gas-phase dissociative ionization e⁻ + GeMeCl2 → GeCl2⁺ + CH3 + 2 e⁻ by CCSD(T)//ωB97X-D3(BJ) (remark: not checked against measurements) -> thermochemical onset at 0 K 11.41 eV
electron-induced heterolytic cleavage GeHF2Cl → GeHF2⁺ + Cl⁻ in the gas phase by CCSD(T)//ωB97X-D3(BJ) (remark: not checked against measurements) -> thermochemical onset at 0 K 9.57 eV
gas-phase dissociative electron attachment e⁻ + SnEt → Sn⁻ + C2H5 by r²SCAN-D4//ωB97X-D3(BJ) (remark: not checked against measurements) -> thermochemical onset at 0 K 0.52 eV
gas-phase dissociative electron attachment e⁻ + PMe2(NEt2) → PMe(NEt2)⁻ + CH3 by PBE0-D3(BJ)//ωB97X-D3(BJ) (remark: not checked against measurements) -> thermochemical onset at 0 K 2.41 eV
the gas-phase dissociative ionization e⁻ + TeO2(OH) → TeO2 + OH⁺ + 2 e⁻ by r²SCAN-D4//ωB97X-D3(BJ) (remark: not checked against measurements) -> thermochemical onset at 0 K 14.60 eV
gas-phase dissociative ionization e⁻ + ZrF4(NHMe2) → ZrF4⁺ + HNMe2 + 2 e⁻ by r²SCAN-D4//ωB97X-D3(BJ) (remark: not checked against measurements) -> thermochemical onset at 0 K 14.58 eV
electron-induced heterolytic cleavage SbHF → SbF⁺ + H⁻ in the gas phase by PBE0-D3(BJ)//ωB97X-D3(BJ) (remark: not checked against measurements) -> thermochemical onset at 0 K 10.58 eV
gas-phase DEA reaction HC3N + e⁻ → NCCC⁻ + H, parent molecule: cyanoacetylene by CCSD(T)//ωB97X-D3(BJ) (remark: not checked against measurements) -> thermochemical onset at 0 K 1.46 eV
the gas-phase dissociative electron attachment e⁻ + La(SH) → La + SH⁻ by B2GP-PLYP-D3(BJ)//ωB97X-D3(BJ) (remark: not checked against measurements; spin-contaminated; an atom's spin-orbit lowering may be too small) -> thermochemical onset at 0 K 1.73 eV
the gas-phase ion-pair formation e⁻ + Te(SMe)2 → Te(SMe)⁺ + SMe⁻ + e⁻ by CCSD(T)//ωB97X-D3(BJ) (remark: not checked against measurements; a ground state's spin is unsure) -> thermochemical onset at 0 K 8.50 eV
gas-phase dissociative electron attachment e⁻ + CH2=NH → CH2⁻ + NH, parent molecule: methanimine by CCSD(T)//ωB97X-D3(BJ) (remark: not checked against measurements) -> thermochemical onset at 0 K 6.04 eV
the gas-phase dissociative electron attachment e⁻ + InCl2(NMe2) → InCl2⁻ + NMe2 by PBE0-D3(BJ)//ωB97X-D3(BJ) (remark: not checked against measurements) -> thermochemical onset at 0 K -1.01 eV
dissociative electron attachment to gas-phase SiH2I2 yielding I⁻ and SiH2I by r²SCAN-D4//ωB97X-D3(BJ) (remark: not checked against measurements) -> thermochemical onset at 0 K -0.04 eV
electron-impact ion-pair formation from gas-phase AlF3(CO) producing AlF3⁻ and CO⁺ by ωB97M-V//ωB97X-D3(BJ) (remark: not checked against measurements) -> thermochemical onset at 0 K 13.95 eV
gas-phase dissociative electron attachment e⁻ + GaMe2(SMe) → GaMe(SMe)⁻ + CH3 by r²SCAN-D4//ωB97X-D3(BJ) (remark: not checked against measurements) -> thermochemical onset at 0 K 1.42 eV
electron attachment to an isolated GaH2(NH2) molecule with dissociation into neutral GaH2 and the NH2⁻ anion by CCSD(T)//ωB97X-D3(BJ) (remark: not checked against measurements) -> thermochemical onset at 0 K 3.32 eV
gas-phase DEA reaction YHCl2 + e⁻ → YCl2⁻ + H by r²SCAN-D4//ωB97X-D3(BJ) (remark: not checked against measurements) -> thermochemical onset at 0 K 1.74 eV
the gas-phase ion-pair formation e⁻ + Ge(SiH3) → Ge⁺ + SiH3⁻ + e⁻ by PBE0-D3(BJ)//ωB97X-D3(BJ) (remark: not checked against measurements) -> thermochemical onset at 0 K 8.87 eV
electron-induced heterolytic cleavage MoOCl3 → MoCl3⁺ + O⁻ in the gas phase by PBE0-D3(BJ)//ωB97X-D3(BJ) (remark: not checked against measurements) -> thermochemical onset at 0 K 13.44 eV
gas-phase ion-pair formation e⁻ + SiMe2Et → SiMe2⁻ + C2H5⁺ + e⁻ by ωB97M-V//ωB97X-D3(BJ) (remark: not checked against measurements) -> thermochemical onset at 0 K 10.06 eV
gas-phase dissociative ionization e⁻ + SiHEt → SiEt + H⁺ + 2 e⁻ by ωB97M-V//ωB97X-D3(BJ) (remark: not checked against measurements) -> thermochemical onset at 0 K 16.71 eV
electron-induced heterolytic cleavage SnHBr3 → SnHBr2⁺ + Br⁻ in the gas phase by B2GP-PLYP-D3(BJ)//ωB97X-D3(BJ) (remark: not checked against measurements) -> thermochemical onset at 0 K 7.84 eV
gas-phase ion-pair formation e⁻ + SnH3(tBu) → SnH2(tBu)⁺ + H⁻ + e⁻ by r²SCAN-D4//ωB97X-D3(BJ) (remark: not checked against measurements) -> thermochemical onset at 0 K 9.33 eV
the gas-phase ion-pair formation e⁻ + InHEt → InEt⁺ + H⁻ + e⁻ by r²SCAN-D4//ωB97X-D3(BJ) (remark: not checked against measurements) -> thermochemical onset at 0 K 7.68 eV